Formula	Symmetry	System	Method	Remark	Principal component of A(¹⁷⁷Hf) with the smallest absolute value [MHz]	¹⁷⁷Hf principal hyperfine coupling constant (middle by magnitude) [MHz]	Largest-magnitude principal value of the ¹⁷⁷Hf hyperfine tensor [MHz]
polar orthorhombic hafnia	Pca2<sub>1</sub>	oxygen divacancy (V<sub>O</sub>–V<sub>O</sub>), charge +1, spin 1/2, on the O site with 3 Hf at a mean 2.10 Å and the O site with 4 Hf at a mean 2.18 Å, about C1 symmetry, nucleus: Hf with 6 O at 2.03 to 2.20 Å, 5.12 Å from the atom with the most spin	HSE06	hardly checked against measurements for such a metal; the electron may be partly the host's own; the orbital term is left out, and may be large; the isotropic part lacks core polarization	14.0	14.3	18.1
HfZrO4	Pc	La on Hf's site, polar orthorhombic phase, Hf and Zr in alternate (001) planes, charge 0, spin 1/2, about C1 symmetry, nucleus: Hf with 7 O at 2.09 to 2.20 Å, 2.13 Å from the atom with the most spin	HSE06	a lower, rearranged state exists; the defect's images may have set the spin's place; the isotropic part lacks core polarization	-15.3	-15.5	-17.0